Relaxed structures from a DFT study of interstitial Cu at the Cd core of the Frank partial of interstitial type in CdTe (F-43m)

They can include metastable forms and reference structures, such as a clean host or a free molecule. Learned potentials proposed many of the starting structures, and made any amorphous part.

The defect in the dipole's cell (Cd312CuTe312, net moment 0.9 μB), relaxed in r2SCAN:
625
Lattice="24.1519 -24.6526 0.0031 23.9229 24.6526 -0.1369 0 0 18.5481" pbc="T T T"
Cd 33.543 0.406 -0.08
Cd 41.732 2.264 -0.063
Te 25.324 3.315 -0.055
Te 33.585 3.352 -0.086
Cd 28.05 4.229 -0.072
Te 41.427 5.061 -0.123
Cd 35.818 5.206 -0.07
Te 19.878 7.146 -0.06
Te 28.071 7.088 -0.092
Cd 22.604 8.015 -0.075
Te 22.684 10.869 -0.091
Cd 25.38 11.792 -0.105
Cd 17.421 12.202 -0.074
Te 27.939 -15.62 -0.026
Cd 30.63 -14.77 -0.022
Te 14.692 -12.496 0.009
Te 30.639 -11.954 -0.026
Te 22.65 -11.823 -0.024
Cd 33.409 -11.361 -0.027
Cd 17.263 -11.243 -0.009
Cd 25.319 -10.848 -0.03
Te 33.366 -8.509 -0.028
Te 17.363 -8.4 -0.007
Cd 12.052 -8.157 0.026
Te 25.347 -8.009 -0.032
Cd 36.146 -7.988 -0.03
Cd 19.94 -7.157 -0.022
Cd 28.051 -7.111 -0.034
Cd 6.766 -5.108 0.013
Te 36.088 -5.11 -0.006
Te 19.965 -4.298 -0.021
Te 28.11 -4.26 -0.034
Cd 30.855 -3.451 -0.031
Cd 22.64 -3.303 -0.028
Te 6.714 -2.288 -0.002
Te 30.865 -0.553 -0.024
Te 22.617 -0.446 -0.033
Cd 17.057 0.319 -0.029
Cd 25.337 0.462 -0.024
Te 17.028 3.331 0.02
Cd 19.756 4.26 -0.035
Te 11.87 8.554 0.024
Cd 14.71 8.773 -0.029
Te 14.647 11.642 -0.048
Te 12.222 -5.331 0.052
Cd 11.835 5.797 0.293
Cd 37.815 2.007 0.837
Te 8.082 1.552 2.007
Te 43.105 -2.341 2.134
Cd 40.481 -1.4 2.11
Cd 13.671 -1.031 2.096
Cd 39.918 5.768 2.144
Te 40.234 -5.796 2.206
Cd 42.989 -5.154 2.186
Te 16.006 -4.675 2.238
Cd 8.059 -1.246 2.228
Te 35.101 -0.807 2.208
Te 40.282 1.391 2.168
Cd 5.38 2.388 2.178
Cd 45.555 2.405 2.16
Te 12.873 4.109 2.233
Cd 32.148 4.299 2.231
Te 37.382 4.454 2.159
Te 23.978 7.083 2.245
Te 32.114 7.199 2.208
Cd 26.687 8.015 2.226
Cd 34.546 8.728 2.207
Te 26.74 10.867 2.213
Te 18.651 11.087 2.246
Te 34.685 11.564 2.199
Cd 21.383 11.866 2.232
Cd 29.408 11.888 2.196
Te 21.415 14.705 2.212
Te 29.461 14.744 2.189
Cd 24.108 15.599 2.202
Cd 16.092 16.034 2.227
Cd 32.046 15.955 2.185
Te 24.107 18.434 2.183
Cd 26.763 19.408 2.182
Cd 24.131 23.218 2.162
Te 24.246 -23.263 2.282
Te 21.412 -19.438 2.306
Cd 24.037 -18.415 2.297
Te 16.019 -16.07 2.307
Te 31.936 -15.757 2.284
Te 23.984 -15.592 2.295
Cd 18.62 -14.904 2.3
Cd 26.641 -14.624 2.286
Te 34.7 -12.36 2.315
Te 18.663 -12.071 2.302
Te 26.653 -11.796 2.29
Cd 13.295 -11.74 2.337
Cd 21.274 -10.925 2.292
Cd 29.355 -10.918 2.287
Te 37.441 -9.064 2.285
Te 21.317 -8.078 2.291
Te 29.39 -8.082 2.284
Cd 15.946 -7.532 2.281
Cd 32.144 -7.338 2.281
Cd 23.987 -7.079 2.288
Te 8.224 -5.866 2.306
Te 32.2 -4.463 2.282
Te 24.035 -4.228 2.282
Cd 34.988 -3.772 2.303
Cd 18.561 -3.391 2.298
Cd 26.742 -3.314 2.286
Te 2.845 -2.408 2.32
Te 18.507 -0.506 2.296
Te 26.769 -0.458 2.281
Cd 29.498 0.437 2.309
Cd 21.21 0.478 2.281
Te 21.176 3.341 2.282
Te 29.459 3.302 2.252
Cd 23.917 4.23 2.267
Cd 15.661 4.594 2.263
Te 5.057 5.2 2.271
Cd 7.704 6.089 2.276
Te 15.854 7.511 2.277
Cd 18.606 8.226 2.26
Cd 13.356 12.725 2.275
Te 13.429 -8.903 2.363
Cd 10.797 -4.599 2.366
Cd 10.551 9.469 2.375
Te 10.873 -1.761 2.46
Cd 37.019 0.047 4.301
Te 39.02 -2.037 4.419
Te 44.262 1.397 4.438
Cd 11.793 5.47 4.442
Cd 38.911 -4.837 4.535
Cd 44.377 -1.413 4.467
Te 4.022 1.435 4.486
Cd 41.616 2.319 4.501
Cd 8.979 2.359 4.536
Te 41.374 5.105 4.468
Te 28.06 7.089 4.55
Te 35.998 7.889 4.468
Cd 30.73 8.113 4.533
Cd 38.509 9.283 4.491
Te 30.771 10.986 4.522
Cd 25.387 11.795 4.535
Cd 33.294 12.342 4.526
Te 25.433 14.641 4.519
Te 17.374 15.004 4.55
Cd 28.097 15.635 4.51
Cd 20.12 15.703 4.53
Te 20.126 18.525 4.506
Te 28.108 18.477 4.493
Cd 22.809 19.415 4.5
Te 22.851 22.246 4.475
Cd 25.531 -22.242 4.562
Te 25.312 -19.418 4.608
Cd 20.079 -18.516 4.617
Cd 27.949 -18.443 4.595
Te 20.02 -15.706 4.62
Te 27.937 -15.624 4.598
Cd 30.623 -14.766 4.582
Cd 22.651 -14.649 4.611
Te 14.708 -12.532 4.636
Te 30.639 -11.948 4.602
Te 22.645 -11.819 4.613
Cd 33.4 -11.314 4.626
Cd 17.261 -11.23 4.61
Cd 25.315 -10.845 4.608
Te 33.366 -8.472 4.605
Te 17.346 -8.383 4.596
Te 25.352 -8.005 4.606
Cd 36.149 -7.953 4.599
Cd 19.937 -7.174 4.609
Cd 28.057 -7.103 4.602
Cd 6.799 -5.081 4.605
Te 36.089 -5.075 4.618
Te 19.977 -4.313 4.596
Te 28.121 -4.253 4.601
Cd 14.69 -3.933 4.63
Cd 30.866 -3.431 4.597
Cd 22.649 -3.303 4.596
Te 6.832 -2.249 4.572
Cd 4.147 -1.385 4.614
Te 30.937 -0.541 4.598
Te 22.637 -0.447 4.587
Cd 17.105 0.417 4.62
Cd 33.668 0.404 4.601
Cd 25.36 0.459 4.597
Te 25.329 3.313 4.583
Te 33.564 3.344 4.553
Te 16.982 3.372 4.582
Cd 28.051 4.231 4.573
Cd 19.738 4.263 4.591
Cd 35.893 5.027 4.556
Te 8.984 5.163 4.599
Te 19.879 7.148 4.582
Cd 22.609 8.015 4.567
Te 11.855 8.313 4.628
Cd 14.662 8.738 4.581
Te 22.691 10.87 4.551
Te 14.611 11.603 4.596
Cd 17.389 12.168 4.564
Te 9.503 -9.473 4.656
Cd 12.029 -8.113 4.681
Te 14.587 -1.075 4.684
Te 12.136 -5.28 4.753
Te 11.722 1.763 4.938
Cd 11.557 -1.097 5.085
Cd 37.719 1.98 6.006
Cd 40.486 -1.37 6.726
Cd 45.538 2.379 6.746
Te 40.235 -5.8 6.85
Cd 42.988 -5.148 6.829
Te 43.103 -2.34 6.79
Te 7.687 1.394 6.803
Te 40.413 1.423 6.845
Cd 39.987 5.799 6.812
Te 32.123 7.187 6.848
Cd 34.592 8.659 6.793
Te 34.704 11.508 6.821
Cd 29.404 11.884 6.846
Te 29.453 14.739 6.833
Cd 24.107 15.603 6.835
Cd 32.027 15.971 6.835
Te 24.116 18.439 6.816
Cd 26.774 19.418 6.807
Cd 24.13 23.241 6.784
Te 24.266 -23.238 6.885
Te 21.386 -19.458 6.933
Te 29.22 -19.402 6.923
Cd 24.01 -18.432 6.917
Te 31.922 -15.711 6.913
Te 23.978 -15.607 6.924
Cd 18.622 -14.873 6.933
Cd 26.639 -14.65 6.921
Te 34.704 -12.397 6.921
Te 18.655 -12.044 6.935
Te 26.639 -11.82 6.924
Cd 29.34 -10.954 6.922
Cd 21.274 -10.918 6.932
Te 37.428 -9.051 6.92
Te 21.313 -8.072 6.929
Te 29.359 -8.118 6.922
Cd 15.975 -7.603 6.943
Cd 32.106 -7.381 6.926
Cd 23.985 -7.074 6.922
Te 16.091 -4.751 6.929
Te 32.128 -4.519 6.925
Te 24.027 -4.224 6.918
Cd 18.606 -3.379 6.912
Cd 26.737 -3.312 6.916
Te 2.851 -2.394 6.913
Te 18.548 -0.501 6.913
Te 26.774 -0.459 6.912
Cd 29.517 0.423 6.912
Cd 21.237 0.483 6.9
Cd 5.085 2.443 6.882
Te 21.17 3.345 6.908
Te 29.454 3.291 6.891
Cd 23.912 4.229 6.899
Cd 32.14 4.289 6.874
Te 37.403 4.598 6.91
Cd 7.729 6.15 6.907
Te 23.982 7.082 6.885
Te 15.831 7.497 6.914
Cd 26.691 8.011 6.876
Cd 18.601 8.227 6.899
Cd 10.555 9.412 6.915
Te 26.739 10.863 6.855
Te 18.643 11.087 6.888
Cd 21.378 11.867 6.866
Cd 13.348 12.74 6.914
Te 21.412 14.709 6.852
Cd 16.082 16.032 6.868
Te 16.027 -16.042 6.953
Cd 13.3 -11.775 6.953
Te 13.443 -8.939 6.971
Te 8.164 -5.853 6.957
Cd 34.92 -3.902 6.974
Cd 8.08 -1.42 6.955
Te 34.794 -0.969 6.987
Cd 15.922 4.548 6.972
Cd 10.693 -4.523 7.086
Te 12.991 4.723 7.098
Te 10.754 -1.754 7.601
Te 12.027 2.139 7.646
Cd 36.984 0.008 8.539
Te 14.54 -0.908 8.819
Cd 9.231 2.52 8.806
Te 38.983 -2.021 9.025
Cd 44.372 -1.418 9.126
Te 44.329 1.394 9.092
Te 41.391 5.088 9.143
Te 35.987 7.923 9.133
Cd 38.518 9.296 9.143
Cd 33.314 12.308 9.145
Cd 28.082 15.626 9.149
Te 28.077 18.465 9.135
Cd 22.82 19.425 9.132
Te 22.858 22.255 9.106
Cd 25.455 -22.23 9.237
Te 25.296 -19.407 9.237
Cd 27.934 -18.436 9.24
Te 20.022 -15.702 9.246
Te 27.939 -15.62 9.244
Cd 30.63 -14.769 9.249
Cd 22.656 -14.656 9.243
Te 30.64 -11.953 9.243
Te 22.646 -11.826 9.245
Cd 33.41 -11.356 9.243
Cd 25.315 -10.852 9.242
Te 33.366 -8.505 9.234
Te 25.342 -8.013 9.24
Cd 36.141 -7.953 9.246
Cd 19.937 -7.162 9.248
Cd 28.047 -7.118 9.241
Cd 38.893 -4.821 9.153
Te 19.963 -4.301 9.248
Te 28.098 -4.268 9.237
Cd 14.665 -3.753 9.156
Cd 30.837 -3.442 9.242
Cd 22.638 -3.306 9.236
Te 22.617 -0.448 9.228
Cd 17.058 0.317 9.241
Cd 25.338 0.458 9.216
Te 3.935 1.425 9.226
Cd 41.69 2.293 9.191
Te 25.326 3.312 9.217
Te 33.546 3.284 9.184
Cd 28.055 4.22 9.218
Cd 19.756 4.259 9.238
Cd 35.767 5.086 9.215
Te 9.067 5.26 9.217
Te 19.878 7.144 9.215
Te 28.075 7.081 9.192
Cd 22.605 8.013 9.201
Cd 30.756 8.096 9.187
Cd 14.711 8.776 9.244
Te 22.684 10.867 9.185
Te 30.779 10.972 9.161
Te 14.648 11.645 9.224
Cd 25.379 11.791 9.172
Cd 17.42 12.212 9.211
Te 25.421 14.636 9.155
Te 17.382 15.047 9.2
Cd 20.131 15.727 9.17
Te 20.13 18.55 9.153
Cd 20.085 -18.51 9.256
Te 14.691 -12.519 9.286
Cd 17.258 -11.252 9.266
Te 9.515 -9.5 9.273
Te 17.361 -8.408 9.265
Cd 12.053 -8.164 9.293
Te 12.225 -5.337 9.322
Cd 6.764 -5.104 9.288
Te 36.075 -5.079 9.302
Te 6.711 -2.285 9.273
Cd 4.05 -1.395 9.26
Te 30.848 -0.556 9.271
Cd 33.586 0.283 9.35
Te 17.028 3.329 9.293
Te 11.871 8.557 9.297
Cd 11.837 5.8 9.567
Cd 37.715 1.998 10.181
Te 8.082 1.554 11.279
Te 43.014 -2.305 11.425
Cd 40.385 -1.309 11.351
Cd 13.676 -1.032 11.367
Te 40.267 1.47 11.45
Cd 5.379 2.39 11.447
Cd 45.541 2.4 11.416
Cd 24.123 23.221 11.432
Te 24.237 -23.26 11.55
Cd 32.137 -7.362 11.547
Te 40.203 -5.737 11.507
Cd 42.966 -5.12 11.463
Te 16.005 -4.677 11.51
Te 32.168 -4.493 11.549
Cd 8.064 -1.244 11.5
Te 26.708 -0.477 11.547
Cd 21.21 0.475 11.545
Te 29.463 3.285 11.538
Te 12.873 4.111 11.507
Cd 23.917 4.224 11.539
Cd 32.18 4.252 11.506
Cd 15.661 4.593 11.537
Te 5.058 5.202 11.541
Cd 39.935 5.76 11.453
Cd 7.705 6.091 11.549
Te 23.978 7.078 11.519
Te 32.149 7.158 11.499
Cd 26.686 8.011 11.503
Cd 18.606 8.226 11.534
Cd 34.607 8.663 11.475
Te 26.74 10.863 11.488
Te 18.652 11.088 11.523
Te 34.701 11.519 11.469
Cd 21.383 11.868 11.506
Cd 29.406 11.888 11.475
Cd 13.358 12.732 11.545
Te 21.416 14.707 11.484
Te 29.462 14.744 11.463
Cd 24.108 15.602 11.475
Cd 32.047 15.956 11.454
Cd 16.081 16.087 11.515
Te 24.107 18.437 11.454
Cd 26.762 19.412 11.455
Te 21.41 -19.44 11.566
Cd 24.036 -18.418 11.562
Te 16.023 -16.071 11.593
Te 31.937 -15.755 11.556
Te 23.981 -15.595 11.564
Cd 18.619 -14.909 11.569
Cd 26.639 -14.632 11.558
Te 34.701 -12.356 11.586
Te 18.664 -12.074 11.575
Te 26.648 -11.805 11.561
Cd 13.288 -11.747 11.606
Cd 21.273 -10.929 11.562
Cd 29.351 -10.933 11.559
Te 37.439 -9.058 11.551
Te 13.428 -8.907 11.631
Te 21.308 -8.083 11.564
Te 29.381 -8.099 11.557
Cd 15.943 -7.534 11.55
Cd 23.977 -7.088 11.558
Te 8.227 -5.866 11.577
Cd 10.801 -4.6 11.635
Te 24.013 -4.24 11.553
Cd 34.933 -3.714 11.602
Cd 18.561 -3.393 11.568
Cd 26.72 -3.332 11.55
Te 2.837 -2.405 11.593
Te 18.507 -0.507 11.566
Cd 29.421 0.419 11.556
Te 21.176 3.337 11.554
Te 37.323 4.509 11.559
Te 15.854 7.511 11.55
Cd 10.552 9.473 11.648
Te 10.877 -1.761 11.73
Te 35.047 -0.8 11.667
Te 38.953 -1.909 13.74
Cd 44.363 -1.409 13.722
Cd 33.345 0.256 13.731
Te 44.287 1.402 13.722
Cd 41.654 2.349 13.718
Cd 11.792 5.472 13.716
Te 22.838 22.249 13.743
Cd 25.531 -22.24 13.825
Cd 38.863 -4.741 13.822
Te 6.836 -2.248 13.842
Te 4.023 1.437 13.756
Cd 8.978 2.36 13.808
Te 33.5 3.127 13.83
Cd 28.049 4.226 13.845
Te 41.411 5.126 13.759
Cu 36.713 5.517 13.831
Te 28.066 7.085 13.822
Te 36.091 7.949 13.755
Cd 22.606 8.012 13.839
Cd 30.742 8.1 13.798
Cd 38.542 9.367 13.775
Te 22.692 10.867 13.821
Te 30.775 10.976 13.791
Cd 25.386 11.795 13.806
Cd 17.387 12.177 13.834
Cd 33.3 12.335 13.777
Te 25.435 14.641 13.789
Te 17.374 15.016 13.816
Cd 28.098 15.638 13.781
Cd 20.121 15.71 13.799
Te 20.124 18.534 13.765
Te 28.112 18.479 13.762
Cd 22.81 19.417 13.77
Te 25.313 -19.417 13.875
Cd 20.118 -18.499 13.887
Cd 27.951 -18.445 13.866
Te 20.024 -15.694 13.894
Te 27.936 -15.626 13.871
Cd 30.622 -14.77 13.856
Cd 22.657 -14.65 13.884
Te 14.726 -12.471 13.915
Te 30.638 -11.953 13.876
Te 22.638 -11.823 13.887
Cd 33.4 -11.322 13.9
Cd 17.287 -11.204 13.885
Cd 25.309 -10.864 13.881
Te 9.506 -9.479 13.92
Te 33.365 -8.481 13.877
Te 17.347 -8.364 13.871
Cd 12.03 -8.113 13.949
Te 25.326 -8.028 13.88
Cd 36.149 -7.963 13.866
Cd 19.941 -7.167 13.884
Cd 28.03 -7.152 13.876
Cd 6.803 -5.08 13.875
Te 36.068 -5.085 13.873
Te 19.971 -4.309 13.871
Te 28.055 -4.307 13.876
Cd 14.691 -3.932 13.903
Cd 30.801 -3.547 13.864
Cd 22.644 -3.306 13.872
Cd 4.152 -1.383 13.88
Te 30.705 -0.668 13.891
Te 22.618 -0.45 13.863
Cd 17.109 0.416 13.893
Cd 25.335 0.459 13.873
Cd 36.396 2.794 13.875
Te 25.326 3.312 13.859
Te 16.982 3.37 13.855
Cd 19.738 4.259 13.864
Te 8.983 5.165 13.873
Te 19.878 7.144 13.854
Te 11.854 8.316 13.901
Cd 14.662 8.739 13.854
Te 14.612 11.604 13.866
Te 12.137 -5.278 14.024
Te 14.589 -1.074 13.955
Cd 36.913 0.058 14.037
Te 11.721 1.763 14.209
Cd 11.558 -1.097 14.356
Cd 40.505 -1.379 16.028
Cd 45.566 2.388 16.024
Cd 34.605 8.664 16.034
Cd 24.143 23.24 16.04
Te 40.232 -5.773 16.094
Cd 42.996 -5.158 16.098
Te 43.115 -2.347 16.062
Te 7.686 1.394 16.075
Te 40.512 1.419 16.097
Cd 32.174 4.261 16.135
Te 37.392 4.708 16.119
Cd 40.046 5.813 16.108
Te 32.147 7.165 16.102
Cd 26.687 8.013 16.14
Te 26.739 10.865 16.126
Te 34.698 11.522 16.084
Cd 21.379 11.865 16.136
Cd 29.405 11.886 16.108
Te 21.416 14.706 16.115
Te 29.455 14.741 16.103
Cd 24.11 15.6 16.105
Cd 32.031 15.97 16.1
Cd 16.083 16.052 16.127
Te 24.122 18.436 16.081
Cd 26.78 19.417 16.077
Te 24.287 -23.239 16.158
Te 21.405 -19.452 16.206
Te 29.217 -19.402 16.198
Cd 24.029 -18.429 16.193
Te 16.043 -16.029 16.234
Te 31.921 -15.712 16.189
Te 23.981 -15.605 16.2
Cd 18.636 -14.869 16.216
Cd 26.643 -14.653 16.197
Te 34.705 -12.397 16.198
Te 18.663 -12.039 16.213
Cd 13.288 -11.759 16.228
Te 26.637 -11.824 16.2
Cd 29.339 -10.965 16.199
Cd 21.28 -10.916 16.21
Te 37.434 -9.056 16.185
Te 13.438 -8.924 16.248
Te 21.31 -8.071 16.206
Te 29.355 -8.13 16.198
Cd 15.973 -7.596 16.221
Cd 32.106 -7.409 16.206
Cd 23.981 -7.078 16.2
Te 8.166 -5.853 16.228
Te 16.089 -4.745 16.206
Te 32.115 -4.548 16.198
Te 24.014 -4.229 16.198
Cd 34.904 -3.938 16.224
Cd 18.606 -3.377 16.191
Cd 26.724 -3.323 16.2
Te 2.861 -2.396 16.179
Cd 8.081 -1.42 16.228
Te 34.825 -1.01 16.17
Te 18.546 -0.499 16.192
Te 26.724 -0.468 16.202
Cd 29.443 0.433 16.222
Cd 21.235 0.482 16.184
Cd 5.084 2.442 16.154
Te 21.168 3.345 16.184
Te 29.463 3.293 16.162
Cd 23.909 4.229 16.174
Cd 15.921 4.546 16.246
Cd 7.727 6.149 16.182
Te 23.98 7.082 16.157
Te 15.829 7.497 16.187
Cd 18.6 8.224 16.17
Cd 10.555 9.412 16.191
Te 18.644 11.083 16.153
Cd 13.352 12.734 16.186
Cd 10.695 -4.524 16.359
Cd 37.754 1.881 16.371
Te 12.99 4.722 16.372
Te 10.756 -1.754 16.873
Te 12.025 2.138 16.917
Te 14.538 -0.905 18.098
Cd 36.824 -0.272 18.131
Cd 9.229 2.518 18.08
Te 39.025 -2.054 18.332
Cd 38.902 -4.864 18.427
Cd 14.664 -3.749 18.434
Cd 44.42 -1.42 18.376
Te 44.371 1.389 18.372
Te 35.959 8.022 18.419
Cd 30.751 8.102 18.414
Cd 38.519 9.324 18.409
Te 30.777 10.977 18.425
Cd 33.308 12.321 18.403
Te 25.422 14.636 18.428
Te 17.388 15.036 18.448
Cd 28.084 15.625 18.42
Cd 20.138 15.712 18.437
Te 20.143 18.534 18.414
Te 28.078 18.464 18.409
Cd 22.831 19.415 18.401
Te 22.896 22.245 18.37
Cd 25.463 -22.231 18.517
Te 25.298 -19.408 18.519
Cd 20.11 -18.509 18.532
Cd 27.936 -18.437 18.518
Te 20.029 -15.702 18.53
Cd 22.662 -14.654 18.521
Te 9.511 -9.489 18.547
Cd 4.052 -1.398 18.532
Te 3.941 1.422 18.502
Te 9.065 5.258 18.492
